First-principles data

With transition-state theory on rev-vdW-DF2//r2SCAN+rVV10, we obtain for the reaction O-H* + RuCp2 → O-Ru(C5H5)* + CpH (RuCp2 = bis(cyclopentadienyl)ruthenium) on β-Si3N4(0001) with 6.0 OH and 6.0 NH per nm² (1.50 nm² cell, gas at 10 Pa) (remark: this method missed its lab check on sticking probabilities; the slab has a lower form) an Arrhenius activation energy referenced to the adsorbed state at 250 °C of 1.66 eV, a common logarithm of the forward reaction rate coefficient (per second, from the adsorbed state) at 250 °C of -3.3, a log10 of the back-reaction rate constant in s⁻¹ at 250 °C of 8.0 and a base-10 logarithm of the reactive sticking coefficient, 250 °C of -18.0. With transition-state theory on r2SCAN+rVV10, we obtain for the reaction O-H* + Hf(NEtMe)4 → O-Hf(NEtMe)3* + HNEtMe (Hf(NEtMe)4 = tetrakis(ethylmethylamido)hafnium) at a full inhibitor layer of acetic acid (bound by AcOH + OH* → C2H3O2* + H2O; 3.4 per nm²), less one molecule per cell, on a-SiO2 with a surface OH coverage of 4.1 per nm² (1.45 nm² surface unit cell, gas-phase pressure of 10 Pa) (remark: not checked against measurements; from a constrained structure, not a true saddle; one patch of a glass that a learned potential made; the slab has a lower form; with estimated vibrations) an Arrhenius activation energy referenced to the adsorbed state at 250 °C of 0.11 eV, a log10 A (s⁻¹), reaction from the adsorbed state, 250 °C of 13.1, a common logarithm of the forward reaction rate coefficient (per second, from the adsorbed state) at 250 °C of 12.0, a log10 of the back-reaction rate constant in s⁻¹ at 250 °C of -1.8 and a base-10 logarithm of the reactive sticking coefficient, 250 °C of -4.6. Calculations on the reaction HfCp(NMe2)3 → C11H22HfN3* + H* (by C-H scission; HfCp(NMe2)3 = (cyclopentadienyl)tris(dimethylamido)hafnium) at a full inhibitor layer of methanethiol (bound by MeSH → CH3S* + ½ H2; 8.1 per nm²), less one molecule per cell, on clean W(110) (1.48 nm² surface unit cell, gas-phase pressure of 10 Pa) with transition-state theory on optB88-vdW//r2SCAN+rVV10 (remark: not checked against measurements; an unconfirmed saddle; the reference layer relaxed to a lower form; with estimated vibrations) yield an Arrhenius activation energy referenced to the adsorbed state at 250 °C of 2.34 eV, a common logarithm of the forward reaction rate coefficient (per second, from the adsorbed state) at 250 °C of -14.3 and a base-10 logarithm of the reactive sticking coefficient, 250 °C of -26.1. With transition-state theory on r2SCAN+rVV10, we obtain for the reaction CH3O3S* + H2 → MeSO3H + H* at a full inhibitor layer of methanesulfonic acid (bound by MeSO3H → CH3SO3* + ½ H2; 5.7 per nm²) on bare Ru(0001) (1.57 nm² cell, gas at 10 Pa) (remark: this method missed its lab check on layers' densities and losses; a higher saddle may lie on the way; the reference surface relaxed to a lower form) an Arrhenius activation energy referenced to the adsorbed state at 250 °C of 1.49 eV, a log10 A (s⁻¹), reaction from the adsorbed state, 250 °C of 12.9, a common logarithm of the forward reaction rate coefficient (per second, from the adsorbed state) at 250 °C of -1.4, a log10 of the back-reaction rate constant in s⁻¹ at 250 °C of 12.7 and a base-10 logarithm of the reactive sticking coefficient, 250 °C of -16.8.